CuGaAl2As2S2 (P-4m2) was studied in r2SCAN meta-GGA, where its magnetic moment equals 0.00 μB per atom. Ni₃GeTe₂ (P6₃/mmc) was studied in r2SCAN+rVV10, where its volumetric mass density equals 7.70 g/cm^3, its cohesive energy (E_coh) equals 4.22 eV atom⁻¹ and its density of states at the Fermi level equals 0.564 per eV per atom. In the lab, it shows a density of 7.89 g/cm³ (hexagonal, X-ray density). PdBi3 (Ccce) (no spin) was studied in r2SCAN meta-GGA, where its volumetric mass density equals 11.02 g/cm^3, its cohesive energy (E_coh) equals 2.85 eV atom⁻¹ and its density of states at the Fermi level equals 0.446 per eV per atom. Zn₂Be₂SeS₃ (Pmn2₁) was studied in r2SCAN meta-GGA, where its volume equals 17.6 Å³/atom. Within HSE06 hybrid DFT, ZrNi6In2Ga4 (P6/mmm) is found to have a calculated bandgap of 0.00 eV. NaTeO₃ (R3) was studied in r2SCAN+rVV10, where its volume equals 12.4 Å³/atom. BiFeO₄ (I4₁md) was studied in r2SCAN+U, where its formation energy from the elements equals -1.26 eV atom⁻¹. Within r2SCAN+U, MnP₂O₇ (P2₁) is found to have a magnetic moment of 0.00 μB per atom. La8Ni3CoO16 (P2/m) was studied in r2SCAN+U, where its volume equals 13.7 Å³/atom. Sr₁₆Co₇AuMo₈O₄₈ (P1̄) was studied in r2SCAN+U, where its K0 equals 142 GPa. Within r2SCAN meta-GGA, a (211) slab of Li₄Pt₇As₆ (Im3̄m) is found to have a ΔE_ads of undissociated CH₄ at the r²SCAN level of -0.21 eV. Mg4Ir7Ge6 (Im-3m) was studied in r2SCAN meta-GGA, where its volumetric mass density equals 11.77 g/cm^3, its decomposition energy (negative if stable) equals -23 meV per atom, its cohesive energy (E_coh) equals 5.18 eV atom⁻¹ and its density of states at the Fermi level equals 0.40 per eV per atom. Fe₂SbTe₃ (P2₁) was studied in r2SCAN meta-GGA, where its modulus of rigidity equals 35 GPa and its Young's modulus equals 78 GPa. CoNi₃Pt₂ (P2/m) was studied in r2SCAN meta-GGA, where its volume equals 12.5 Å³/atom. A (011̄8) slab of HfTi₃C₃N (R3m) was studied in r2SCAN meta-GGA (remark: on the second side of (01−18), with the saddle 0.23 eV below the gas), where its activation barrier Ea for dissociative adsorption of NH₃(g) calculated with the r2SCAN functional equals 0.00 eV. Within r2SCAN meta-GGA, the (0001) surface of C40 NbSi2 (P6222) is found to have a γ_surf of 2.39 J/m^2. Within the study of adsorption in BEEF-vdW (on RPBE's structures), a (110) slab of BaIrO₂ (Cmcm) is found to have a σ_BEEF-vdW(ΔE_ads(O)) of 0.26 eV, a σ(E_ads) of CO from the BEEF-vdW ensemble of 0.22 eV and a BEEF-vdW error estimate for the adsorption energy of O relative to that of CO of 0.32 eV. Cs₂CuNbTe₄ (Fddd) was studied in r2SCAN meta-GGA, where its volumetric mass density equals 4.75 g/cm^3, its decomposition energy (negative if stable) equals 2 meV per atom and its cohesive energy (E_coh) equals 3.44 eV atom⁻¹. Within r2SCAN+U, CoCrO3 (R-3) is found to have a formation energy from the elements of -1.77 eV atom⁻¹. LaAl₂ (P6₃/mmc) was studied in r2SCAN meta-GGA, where its mean energy for a set of vacant lattice sites equals 1.32 eV. LiAgZnSnTe₄ (I4̄) was studied in r2SCAN+rVV10, where its K0 equals 37 GPa. Within r2SCAN, harmonic, Tb4Ga13 (Im-3m) is found to have a min ω_opt(Γ) (r2SCAN, < 0 if imaginary) of 42 cm⁻¹, an ω_max(Γ) (r2SCAN, no LO-TO splitting) of 186 cm⁻¹, a lowest cell-doubling phonon frequency (r2SCAN, negative if imaginary) of 34 cm⁻¹, a frequency of the leading phonon instability in r²SCAN (negative, 0 if no mode is unstable) of 0 cm⁻¹, a highest r2SCAN phonon frequency of 186 cm⁻¹ and an average phonon frequency ⟨ω⟩ calculated with r2SCAN of 120 cm⁻¹. Within r2SCAN meta-GGA, a (001) slab of LiAl₁₆Te₈S₁₆ (Cm) (remark: may be polar) is found to have a γ_surf of 0.39 J/m^2. BaMn4FeGeP2 (P4/mmm) was studied in r2SCAN meta-GGA, where its formation energy from the elements equals -0.57 eV atom⁻¹.